{"compound": "SnTe5", "space_group": "P-3m1, #164", "system": "(11-22)-oriented surface", "method": "r²SCAN+rVV10", "workfunction [eV]": 4.88}
{"compound": "Cu2GaTe3", "space_group": "Imm2, #44", "system": "(130)-oriented surface", "method": "r²SCAN+rVV10", "workfunction [eV]": 5.23}
{"compound": "NdNi2In", "space_group": "Pmma, #51", "system": "(001)-oriented surface, NM calculation", "method": "r2SCAN", "workfunction [eV]": 3.76}
{"compound": "Y4BSe3", "space_group": "R-3m, #166", "system": "(01-15)-oriented surface", "method": "r2SCAN", "workfunction [eV]": 2.65}
{"compound": "Rh3Sn2", "space_group": "P-3m1, #164", "system": "(0001)-oriented surface", "method": "r2SCAN", "workfunction [eV]": 4.68}
{"compound": "YPdSn2", "space_group": "Cmcm, #63", "system": "(112)-oriented surface", "method": "r2SCAN", "workfunction [eV]": 4.10}
{"compound": "Mn2Ni", "space_group": "Pnma, #62", "system": "(010)-oriented surface", "method": "r2SCAN", "workfunction [eV]": 4.44}
{"compound": "NaTl-type LiCd", "system": "(331)-oriented surface", "method": "r2SCAN", "workfunction [eV]": 3.51}
{"compound": "CuAl5", "space_group": "P4/mmm", "system": "(203) surface", "method": "r²SCAN+rVV10", "workfunction [eV]": 4.21}
{"compound": "Sr3Cu8Sn4", "space_group": "P63mc", "system": "(10-10) surface", "method": "r2SCAN", "workfunction [eV]": 2.44}
{"compound": "BaCu4S4", "space_group": "I4/m, #87", "system": "(100)-oriented surface", "method": "r2SCAN", "workfunction [eV]": 3.84}
{"compound": "A15 Mo3Al", "space_group": "Pm-3n, #223", "system": "(211)-oriented surface", "method": "r2SCAN", "workfunction [eV]": 4.26}